Simulation summary

ZrSiSe (100) surface (No. 129), 12.6-Å-thick slab | LDA (remark: doubtful: it includes the strain energy of another functional's geometry) | surface formation energy 1.87 J/m2
Nb₂Ta₂C₃ (112̄0) surface (No. 160), 4.7-Å-thick slab | GGA-PBEsol | surface formation energy 3.50 J/m2